Simulation summary

| Crystal | Case | Theory | Wiberg bond order between the central Si and the leaving Si | IAO-derived charge of the silicon center [e] | Leaving Si atom charge (IAO) [e] | Wiberg bond order (WBO) of the forming silicon–fluorine bond |
|---|---|---|---|---|---|---|
| earliest first-order saddle point in the aqueous HF2⁻ cleavage of the Si-Si linkage of SiF3-SiH2OH, a cluster representing silicon | 3 further explicit waters, etchant at 1 mol/L, associative path; at this point: Si-F forms | ωB97M-V/SMD//B3LYP-D4 | 0.88 | 1.60 | 0.83 | 0.18 |
| first TS in F⁻-mediated Si-Si bond cleavage of the silicon cluster Si(OH)3-Si(SiH3)3 in water | 3 further explicit waters, etchant at 1 mol/L, associative path; at this point: Si-F forms | ωB97M-V/SMD//B3LYP-D4 | 0.83 | 1.59 | -0.26 | 0.22 |